Task: estimate the DD-PBE0 on HSE06 geometries result for the Sn(Si)-V(Si) complex in diamond cubic Si (No. 227) (spin-1/2 defect with charge +1, near-C_2h configuration) (remark: sensitive to the k-mesh).
Answer: sum of Si atomic spin populations 1.00 electrons and sum of Sn atomic spin populations 0.00 electrons

Task: estimate the HSE06 + Boltzmann transport with a constant relaxation time result for ScAu4 (No. 87) (relaxed using the r2SCAN functional) (remark: the same calculation in r2SCAN missed its lab check on Hall coefficients for a constant mean free path; a component's sign depends on the scattering that is assumed).
Answer: ordinary Hall coefficient R_0 at 295 K in a weak field parallel to a (negative for electron-like carriers) 1.84 ×10⁻¹⁰ m³/C, R_H (ordinary, B → 0, B ∥ c, T = 295 K, negative if electron-like) -1.56 ×10⁻¹⁰ m³/C and low-field ordinary Hall constant at 295 K, averaged over field directions (positive if hole-like) 0.706 ×10⁻¹⁰ m³/C